DFT results

cristobalite-like GeSe2 [I-42d], interstitial P
functional: HSE06
P–Se nearest-neighbour bond length for charge +3: 2.42 angstrom